Computed values

interstitial molecular O2 in amorphous In-Ga-Zn-O with In:Ga:Zn of 5:1:3 / HISS (remark: a learned potential made the glass; not checked against measurements, and a related check on crystals missed; the sites that gave a value needn't be typical) / standard deviation of the transition level ε(0/-2) over void-adjacent sites: 0.38 eV
an interstitial O2 molecule in amorphous In-Ga-Zn oxide (In:Ga:Zn = 2:3:1) / r²SCAN (remark: a learned potential made the glass; not checked against measurements, and a related check on crystals missed) / standard deviation of the transition level ε(0/-2) over void-adjacent sites: 0.15 eV / standard deviation of the transition level ε(0/-1) over void-adjacent sites: 0.19 eV / standard deviation of the transition level ε(-1/-2) over void-adjacent sites: 0.24 eV
interstitial molecular O2 in amorphous In-Ga-Zn-O with In:Ga:Zn of 1:1:2 / HISS (remark: a learned potential made the glass; not checked against measurements, and a related check on crystals missed) / standard deviation of the transition level ε(0/-2) over void-adjacent sites: 0.27 eV / standard deviation of the transition level ε(0/-1) over void-adjacent sites: 0.25 eV / standard deviation of the transition level ε(-1/-2) over void-adjacent sites: 0.48 eV
O2 as a molecular interstitial in an amorphous oxide with cation composition In:Zn = 1:1 / r²SCAN (remark: a learned potential made the glass; not checked against measurements, and a related check on crystals missed; the sites that gave a value needn't be typical) / standard deviation of the transition level ε(0/-1) over void-adjacent sites: 0.25 eV